Calculated properties

HfO2 in Pca21, Ta on Hf's site next to Y on Hf's site, charge -1, spin 1/2, about C1 symmetry, nucleus: O with 3 Hf at 2.13 to 2.25 Å and 1 Ta at 2.14 Å, 2.14 Å from the atom with the most spin; r2SCAN on HSE06 geometries (remark: the electron may be partly the host's own); ∫(ρ↑ − ρ↓) dV over the atom's Voronoi cell: 0.039 electrons